PBEsol run on otherwise H-covered Si(110), band of the rock of SiH2 bonded to Cl and Si (mixed with the motion of the slab's own bonds; one mode per cell) at the reacting site before the step SiH2Cl* → SiH* + HCl(g) (at two bonded surface atoms (Si-SiH2Cl and Si-H)), 1.3 nm² cell finished: harmonic wavenumber = 469 cm-1
rev-vdW-DF2 run on hydroxylated m-HfO2(-111) with 2.3 terminal and 2.3 bridging OH groups per nm², band of the scissor of CH2 bonded to C and Zn (one mode per cell) at the reacting site after the step O-H* + ZnEt2 → O-ZnEt* + C2H6, cell area 1.3 nm² (remark: such values missed their lab check in r2SCAN+rVV10; the product may have lower forms) finished: harmonic wavenumber = 1408 cm-1
PBEsol run on alpha-cristobalite SiO2 (101) surface carrying 4.9 × 10¹⁴ single silanols/cm², band of the symmetric C-H stretch of CH3 bonded to N (4 modes per cell) at the reacting site after the step O-H* + HfCp(NMe2)3 → O-Hf(C5H5)(NMe2)2* + HNMe2, cell area 1.6 nm² (remark: such values missed their lab check in r2SCAN+rVV10; the product may have lower forms) finished: harmonic wavenumber (intensity-weighted mean) = 2887 cm-1
rev-vdW-DF2 run on hydroxylated wurtzite ZnO(0001), with 5.6 bridging OH per nm², band of the O-H stretch of OH bonded to three Zn (one mode per cell) at the reacting site after the step O-H* + MoO2Cl2 → O-MoO2Cl* + HCl, 1.1 nm² cell (remark: such values missed their lab check in r2SCAN+rVV10; the slab has an unscreened polarization field; the product may have lower forms) finished: harmonic wavenumber = 3651 cm-1
PBEsol at r2SCAN's lattice run on InGaZnO4 [P2/m], interstitial N, Ga and Zn ordered in rows, charge +3, C1 symmetry, local vibrational mode: the highest of 3 found about its light atoms, mainly a stretch of O-N (remark: its lab check passed, but had no case like this; further local modes may be missing) finished: harmonic wavenumber = 1300 cm-1
rev-vdW-DF2 run on (0001) surface of β-Si3N4 bearing 6.0 NH2 and 6.0 NH per square nanometer, band of the scissor of NH2 bonded to Si (3 modes per cell) at the reacting site before the step N-H* + Si(nPr)Cl3 → N-Si(nPr)Cl2* + HCl, cell area 1.5 nm² (remark: such values missed their lab check in r2SCAN+rVV10) finished: harmonic wavenumber (intensity-weighted mean) = 1480 cm-1
PBEsol run on hydroxylated α-Al2O3(0001) with a bridging OH density of 15.3 nm⁻², band of the rock of CH3 bonded to Si (mixed with the antisymmetric Si-C stretch of CH3 bonded to Si; the 3rd highest in wavenumber of 3 such; 2 modes per cell) at the reacting site after the step O-H* + SiMe3(NMe2) → O-SiMe3* + HNMe2, cell area 1.4 nm² (remark: such values missed their lab check in r2SCAN+rVV10; the product may have lower forms) finished: harmonic wavenumber (intensity-weighted mean) = 638 cm-1
ωB97X-D3(BJ) run on gaseous POF, name: fluorooxophosphorus finished: harmonic wavenumber (mode 1 of 3 in ascending order) = 419 cm-1, harmonic wavenumber (mode 2 of 3 in ascending order) = 839 cm-1, harmonic wavenumber (mode 3 of 3 in ascending order) = 1358 cm-1
ωB97X-D3(BJ) run on gaseous TeOCl2⁺, doublet, cation of: dichlorooxotellurium finished: harmonic wavenumber (mode 1 of 6 in ascending order) = 138 cm-1, harmonic wavenumber (mode 2 of 6 in ascending order) = 150 cm-1, harmonic wavenumber (mode 3 of 6 in ascending order) = 189 cm-1, harmonic wavenumber (mode 4 of 6 in ascending order) = 442 cm-1, harmonic wavenumber (mode 5 of 6 in ascending order) = 449 cm-1, harmonic wavenumber (mode 6 of 6 in ascending order) = 659 cm-1
rev-vdW-DF2 run on Ge(001)-(2×1) surface covered with adsorbed hydrogen, band of the wag of GeH2 bonded to two Ge (mixed with the twist of GeH2 bonded to two Ge; 2 modes per cell) at the reacting site before the step H* + H* → H2(g) (with both atoms from the first of two neighbouring top atoms that aren't dimerised (GeH-H and GeH-H); each site atom also has an outer H), cell area 2.6 nm² finished: harmonic wavenumber (intensity-weighted mean) = 549 cm-1
rev-vdW-DF2 run on AlN(0001) covered by 3/4 ML NH2 + 1/4 ML NH3 at Al atop sites, band of the torsion of NH3 bonded to Al (mixed with the motion of the slab's own bonds; one mode per cell), cell area 1.0 nm² (remark: the slab has an unscreened polarization field) finished: harmonic wavenumber = 546 cm-1
r²SCAN run on 4H-SiC [P63mc], Al on Si's site next to interstitial H, 4H polytype, charge 0, Cs symmetry, local vibrational mode: the 4th highest of 4, a bend or wag of H across its bond to C, in a phonon gap (remark: its lab check passed, but had no case like this) finished: harmonic wavenumber = 683 cm-1
PBEsol at r2SCAN's lattice run on hafnon (HfSiO4), pair made of silicon on the hafnium site and an interstitial hydrogen atom, charge +1, C1 symmetry, local vibrational mode: the 2nd highest of 3, a bend or wag of H across its bond to O finished: harmonic wavenumber = 1243 cm-1
rev-vdW-DF2 run on clean GaN(10-10), band of the Ga-O stretch of OH bonded to Ga (one mode per cell) at the reacting site after the step H2O(g) → OH* + H* (at two bonded surface atoms (bare Ga and bare N)), cell area 1.3 nm² (remark: the product may have lower forms) finished: harmonic wavenumber = 634 cm-1
r2SCAN+rVV10 run on hydroxylated MgO(111), with 13.1 bridging OH per nm², band of the bend of OH bonded to three Mg (the lower in wavenumber of 2 such; 2 modes per cell) at the reacting site after the step O-H* + HfCl4 → O-HfCl3* + HCl, 0.9 nm² cell (remark: such values missed their lab check in r2SCAN+rVV10; the product may have lower forms; less sure, as it couples to atoms that were held) finished: harmonic wavenumber (intensity-weighted mean) = 690 cm-1, harmonic wavenumber with D in place of H = 530 cm-1
ωB97X-D3(BJ) run on gaseous NHBr, name: bromohydridonitrogen finished: harmonic wavenumber (mode 1 of 3 in ascending order) = 689 cm-1, harmonic wavenumber (mode 2 of 3 in ascending order) = 1226 cm-1, harmonic wavenumber (mode 3 of 3 in ascending order) = 3419 cm-1
r2SCAN+rVV10 run on hydroxylated monoclinic ZrO2(-111), with 4.5 bridging OH per nm², band of the umbrella of CH3 bonded to Si (3 modes per cell) at the reacting site after the step O-H* + SiMe3(NMe2) → O-SiMe3* + HNMe2, 1.3 nm² cell (remark: such values missed their lab check in r2SCAN+rVV10; the product may have lower forms) finished: harmonic wavenumber (intensity-weighted mean) = 1267 cm-1, harmonic wavenumber with D in place of H = 1004 cm-1
PBEsol run on fluorinated rutile SnO2(110), with 4.7 terminal F and 4.7 bridging F per nm², band of the skeletal bend at Sn bonded to two F and four O (mixed with the symmetric Sn-F stretch of F bonded to two Sn; 2 modes per cell), 1.3 nm² cell (remark: such values missed their lab check in r2SCAN+rVV10) finished: harmonic wavenumber (intensity-weighted mean) = 450 cm-1
ωB97X-D3(BJ) run on gaseous Mn(OH), name: hydroxomanganese finished: harmonic wavenumber (mode 1 of 3 in ascending order) = 238 cm-1, harmonic wavenumber (mode 2 of 3 in ascending order) = 664 cm-1, harmonic wavenumber (mode 3 of 3 in ascending order) = 3984 cm-1
PBEsol run on clean (0001) surface of ruthenium, band of the symmetric Mo-O stretch of O bonded to Mo and Ru (one mode per cell) at the reacting site after the step MoO2Cl2 → MoO2Cl* + Cl*, cell area 1.0 nm² (remark: such values missed their lab check in r2SCAN+rVV10; the product may have lower forms) finished: harmonic wavenumber = 774 cm-1